Simulation summary

orthorhombic La$_{4}$SbSe$_{2}$S(110) slab (Imma), film thickness 15.2 Å by HSE06 hybrid DFT => calculated energy band gap 0.00 eV
orthorhombic La$_{2}$In(010) slab (Pnma), film thickness 5.5 Å by GGA-PBEsol => calculated energy band gap 0.00 eV
tetragonal Mo$_{4}$Cr$_{3}$(100) slab (I4/mmm), film thickness 4.5 Å by HSE06 hybrid DFT => calculated energy band gap 0.00 eV
cubic MgTaIrZn(110) slab (F$\bar{4}$3m), film thickness 17.7 Å by HSE06 hybrid DFT => calculated energy band gap 0.00 eV
Mn$_{2}$Zn$_{5}$, (001) thin film, approximately 10 Å in thickness, {11-23}-oriented in the parent hexagonal frame, nickel in place of the outermost manganese by DFT-LDA => calculated energy band gap 0.00 eV
MnP-type palladium monogermanide(110) slab, film thickness 9.1 Å by SOGGA => calculated energy band gap 0.00 eV
RuBiAs (P21/c), (001) surface, 9.0 Å film by HSE06 hybrid DFT => calculated energy band gap 0.00 eV
monoclinic CeCoC$_{2}$(010) slab (Cc), film thickness 5.2 Å by r²SCAN+rVV10 => calculated energy band gap 0.17 eV